Simulation summary

With r²SCAN, we obtain for BaO (P63/mmc) a bulk over shear modulus of 2.40, a longitudinal sound speed of 4.39 km/s, a transverse sound speed of 2.27 km/s, a mean sound speed of 2.54 km/s, a Debye temperature of 274 K and a minimum lattice thermal conductivity of 0.65 W/(m K). Measurements on BaO (rock salt, Fm-3m) find a longitudinal speed of sound of 4.489 km/s (280 K, adiabatic, Hill average of single-crystal constants, ultrasonic pulse), a transverse speed of sound of 2.43 km/s (298 K, adiabatic, Hill average of single-crystal constants, ultrasonic pulse) and a Debye temperature of 297 K (296 K, from elastic constants, Hill average of single-crystal constants).

Calculations on orthorhombic YSc$_2$Ni$_2$ (#36) with r²SCAN (remark: metallic, and in good metals electrons carry most of the heat) yield a bulk over shear modulus of 4.10, a longitudinal sound speed of 4.68 km/s, a transverse sound speed of 2.01 km/s, a mean sound speed of 2.27 km/s, a Debye temperature of 250 K and a minimum lattice thermal conductivity of 0.66 W/(m K).

Calculations on cubic Sc$_2$Rh$_6$C (#225) with r²SCAN (remark: metallic, and in good metals electrons carry most of the heat) yield a bulk over shear modulus of 2.13, a longitudinal sound speed of 6.14 km/s, a transverse sound speed of 3.30 km/s, a mean sound speed of 3.69 km/s, a Debye temperature of 457 K and a minimum lattice thermal conductivity of 1.2 W/(m K).

Calculations on Nd2BiN (P4/nmm) with r2SCAN+rVV10 (remark: metallic, and in good metals electrons carry most of the heat) yield a bulk over shear modulus of 2.62, a longitudinal sound speed of 3.57 km/s, a transverse sound speed of 1.80 km/s, a mean sound speed of 2.02 km/s, a Debye temperature of 203 K and a minimum lattice thermal conductivity of 0.46 W/(m K).

With r²SCAN, we obtain for hexagonal CaMg$_3$Zn$_3$ (#176) (remark: metallic, and in good metals electrons carry most of the heat) a bulk over shear modulus of 2.65, a longitudinal sound speed of 4.16 km/s, a transverse sound speed of 2.08 km/s, a mean sound speed of 2.34 km/s, a Debye temperature of 254 K and a minimum lattice thermal conductivity of 0.62 W/(m K).

Calculations on orthorhombic Pt$_2$Sb (#36) with r²SCAN (remark: metallic, and in good metals electrons carry most of the heat) yield a bulk over shear modulus of 3.46, a longitudinal sound speed of 3.91 km/s, a transverse sound speed of 1.78 km/s, a mean sound speed of 2.01 km/s, a Debye temperature of 227 K and a minimum lattice thermal conductivity of 0.60 W/(m K).

Calculations on rhombohedral Ga$_3$Sn(BO$_3$)$_4$ (#155) with r²SCAN yield a bulk over shear modulus of 2.40, a longitudinal sound speed of 7.77 km/s, a transverse sound speed of 4.02 km/s, a mean sound speed of 4.50 km/s, a Debye temperature of 631 K and a minimum lattice thermal conductivity of 2.0 W/(m K).

With r2SCAN+U, we obtain for orthorhombic FeGe$_2$O$_4$ (#74) a bulk over shear modulus of 2.72, a longitudinal sound speed of 6.25 km/s, a transverse sound speed of 3.11 km/s, a mean sound speed of 3.49 km/s, a Debye temperature of 455 K and a minimum lattice thermal conductivity of 1.3 W/(m K).

Calculations on rhombohedral SrMgRhCu (#160) with r²SCAN (remark: metallic, and in good metals electrons carry most of the heat) yield a bulk over shear modulus of 2.06, a longitudinal sound speed of 4.04 km/s, a transverse sound speed of 2.19 km/s, a mean sound speed of 2.44 km/s, a Debye temperature of 257 K and a minimum lattice thermal conductivity of 0.59 W/(m K).

With r²SCAN, we obtain for NbVMo (I4mm) (remark: metallic, and in good metals electrons carry most of the heat) a bulk over shear modulus of 6.04, a longitudinal sound speed of 5.44 km/s, a transverse sound speed of 2.00 km/s, a mean sound speed of 2.27 km/s, a Debye temperature of 271 K and a minimum lattice thermal conductivity of 0.84 W/(m K).

Calculations on triclinic Zn$_2$MnTaO$_6$ (#1) with r2SCAN+U yield a bulk over shear modulus of 2.31, a longitudinal sound speed of 6.28 km/s, a transverse sound speed of 3.29 km/s, a mean sound speed of 3.68 km/s, a Debye temperature of 497 K and a minimum lattice thermal conductivity of 1.5 W/(m K).

Calculations on orthorhombic La$_2$PdTe (#63) with r2SCAN+rVV10 (remark: metallic, and in good metals electrons carry most of the heat) yield a bulk over shear modulus of 2.66, a longitudinal sound speed of 3.65 km/s, a transverse sound speed of 1.83 km/s, a mean sound speed of 2.05 km/s, a Debye temperature of 197 K and a minimum lattice thermal conductivity of 0.42 W/(m K).

Calculations on rhombohedral Y$_2$S$_3$ (#167) with r2SCAN+rVV10 yield a bulk over shear modulus of 2.79, a longitudinal sound speed of 5.64 km/s, a transverse sound speed of 2.78 km/s, a mean sound speed of 3.12 km/s, a Debye temperature of 317 K and a minimum lattice thermal conductivity of 0.73 W/(m K).

With r2SCAN+U, we obtain for monoclinic SrNiSi$_2$O$_6$ (#15) a bulk over shear modulus of 1.83, a longitudinal sound speed of 7.16 km/s, a transverse sound speed of 4.02 km/s, a mean sound speed of 4.48 km/s, a Debye temperature of 591 K and a minimum lattice thermal conductivity of 1.7 W/(m K).

With r2SCAN+rVV10, we obtain for LaPdSb (P63mc) (remark: metallic, and in good metals electrons carry most of the heat) a bulk over shear modulus of 2.35, a longitudinal sound speed of 4.08 km/s, a transverse sound speed of 2.13 km/s, a mean sound speed of 2.38 km/s, a Debye temperature of 242 K and a minimum lattice thermal conductivity of 0.54 W/(m K).

With r²SCAN, we obtain for cubic Ca$_4$Pt$_7$Ge$_6$ (#229) (remark: metallic, and in good metals electrons carry most of the heat) a bulk over shear modulus of 1.78, a longitudinal sound speed of 4.30 km/s, a transverse sound speed of 2.44 km/s, a mean sound speed of 2.71 km/s, a Debye temperature of 308 K and a minimum lattice thermal conductivity of 0.75 W/(m K).

With r²SCAN, we obtain for Ba2Zn2AsPO (Cm) a bulk over shear modulus of 1.69, a longitudinal sound speed of 4.30 km/s, a transverse sound speed of 2.47 km/s, a mean sound speed of 2.75 km/s, a Debye temperature of 291 K and a minimum lattice thermal conductivity of 0.65 W/(m K).

With r²SCAN, we obtain for orthorhombic ZnTiO$_3$ (#36) a bulk over shear modulus of 2.51, a longitudinal sound speed of 7.11 km/s, a transverse sound speed of 3.63 km/s, a mean sound speed of 4.06 km/s, a Debye temperature of 552 K and a minimum lattice thermal conductivity of 1.7 W/(m K).

Calculations on monoclinic Mg$_2$Au$_9$ (#12) with r²SCAN (remark: metallic, and in good metals electrons carry most of the heat) yield a bulk over shear modulus of 4.12, a longitudinal sound speed of 3.35 km/s, a transverse sound speed of 1.44 km/s, a mean sound speed of 1.62 km/s, a Debye temperature of 187 K and a minimum lattice thermal conductivity of 0.52 W/(m K).

Calculations on MgRu6As4 (P-6m2) with r²SCAN (remark: metallic, and in good metals electrons carry most of the heat) yield a bulk over shear modulus of 2.57, a longitudinal sound speed of 5.87 km/s, a transverse sound speed of 2.97 km/s, a mean sound speed of 3.33 km/s, a Debye temperature of 402 K and a minimum lattice thermal conductivity of 1.1 W/(m K).

Calculations on tetragonal MoGa (#129) with r²SCAN (remark: metallic, and in good metals electrons carry most of the heat) yield a bulk over shear modulus of 1.88, a longitudinal sound speed of 5.88 km/s, a transverse sound speed of 3.28 km/s, a mean sound speed of 3.65 km/s, a Debye temperature of 438 K and a minimum lattice thermal conductivity of 1.1 W/(m K).

Calculations on Sc2MgRh4Al (P4/mmm) with r²SCAN (remark: metallic, and in good metals electrons carry most of the heat) yield a bulk over shear modulus of 2.06, a longitudinal sound speed of 5.87 km/s, a transverse sound speed of 3.19 km/s, a mean sound speed of 3.56 km/s, a Debye temperature of 427 K and a minimum lattice thermal conductivity of 1.1 W/(m K).

With r²SCAN, we obtain for orthorhombic Ba$_2$Lu$_2$O$_5$ (#46) a bulk over shear modulus of 2.07, a longitudinal sound speed of 4.70 km/s, a transverse sound speed of 2.55 km/s, a mean sound speed of 2.84 km/s, a Debye temperature of 324 K and a minimum lattice thermal conductivity of 0.80 W/(m K).

Calculations on tetragonal Sr$_2$Nb$_5$O$_9$ (#123) with r²SCAN (remark: metallic, and in good metals electrons carry most of the heat) yield a bulk over shear modulus of 1.81, a longitudinal sound speed of 7.39 km/s, a transverse sound speed of 4.17 km/s, a mean sound speed of 4.64 km/s, a Debye temperature of 588 K and a minimum lattice thermal conductivity of 1.6 W/(m K).

With r²SCAN, we obtain for tetragonal Co$_6$AlSi (#123) (remark: metallic, and in good metals electrons carry most of the heat) a bulk over shear modulus of 1.98, a longitudinal sound speed of 6.71 km/s, a transverse sound speed of 3.69 km/s, a mean sound speed of 4.11 km/s, a Debye temperature of 551 K and a minimum lattice thermal conductivity of 1.6 W/(m K).

Calculations on orthorhombic HfIrZn$_2$ (#59) with r²SCAN (remark: metallic, and in good metals electrons carry most of the heat) yield a bulk over shear modulus of 2.67, a longitudinal sound speed of 4.17 km/s, a transverse sound speed of 2.09 km/s, a mean sound speed of 2.34 km/s, a Debye temperature of 280 K and a minimum lattice thermal conductivity of 0.75 W/(m K).

Calculations on monoclinic Sr$_8$PtSi$_2$O$_{14}$ (#5) with r²SCAN yield a bulk over shear modulus of 2.24, a longitudinal sound speed of 5.23 km/s, a transverse sound speed of 2.76 km/s, a mean sound speed of 3.09 km/s, a Debye temperature of 376 K and a minimum lattice thermal conductivity of 1.0 W/(m K).

With r2SCAN+rVV10, we obtain for La3As2S (Immm) (remark: metallic, and in good metals electrons carry most of the heat) a bulk over shear modulus of 1.69, a longitudinal sound speed of 4.81 km/s, a transverse sound speed of 2.77 km/s, a mean sound speed of 3.07 km/s, a Debye temperature of 301 K and a minimum lattice thermal conductivity of 0.62 W/(m K).

Calculations on cubic Hf$_3$NiAl$_2$C (#227) with r²SCAN (remark: metallic, and in good metals electrons carry most of the heat) yield a bulk over shear modulus of 1.40, a longitudinal sound speed of 5.63 km/s, a transverse sound speed of 3.41 km/s, a mean sound speed of 3.76 km/s, a Debye temperature of 451 K and a minimum lattice thermal conductivity of 1.1 W/(m K).

Calculations on tetragonal La$_2$Rh$_4$SnSb$_3$ (#115) with r²SCAN (remark: metallic, and in good metals electrons carry most of the heat) yield a bulk over shear modulus of 2.99, a longitudinal sound speed of 4.46 km/s, a transverse sound speed of 2.14 km/s, a mean sound speed of 2.41 km/s, a Debye temperature of 257 K and a minimum lattice thermal conductivity of 0.62 W/(m K).

With r²SCAN, we obtain for Y2CoRhB2N2 (P-4m2) (remark: metallic, and in good metals electrons carry most of the heat) a bulk over shear modulus of 1.91, a longitudinal sound speed of 7.17 km/s, a transverse sound speed of 3.98 km/s, a mean sound speed of 4.44 km/s, a Debye temperature of 578 K and a minimum lattice thermal conductivity of 1.6 W/(m K).

With r²SCAN, we obtain for tetragonal Zr$_3$Ni$_4$Bi$_2$Sb$_2$ (#121) a bulk over shear modulus of 1.74, a longitudinal sound speed of 4.78 km/s, a transverse sound speed of 2.72 km/s, a mean sound speed of 3.03 km/s, a Debye temperature of 328 K and a minimum lattice thermal conductivity of 0.75 W/(m K).